DFT results

NaYAsBr (space group P4/mmm), -2% biaxial strain in the (001) plane / CHGNet 0.3.0 (machine-learned potential) (remark: without LO-TO splitting) / top zone-centre optical mode 163 cm⁻¹
Al₇Ni (space group Cmmm) / EAM (force field) (remark: without LO-TO splitting) / top zone-centre optical mode 352 cm⁻¹
hexagonal CW (space group P6̄m2), biaxial ε_∥ = -1.5%, (0001) plane / DFT-PBE (remark: without LO-TO splitting) / top zone-centre optical mode 629 cm⁻¹
Al₂CS (space group R3m), -0.5% uniaxial strain parallel to [11̄00] / DFT-PBEsol (remark: without LO-TO splitting) / top zone-centre optical mode 731 cm⁻¹